{"formula": "A-type La2O3", "case": "Si_{O} defect (6-fold site), 1 in 18", "xc": "BLYP", "remark": "doubtful: it includes the strain energy of another functional's geometry", "ΔE_sub [eV]": 8.39}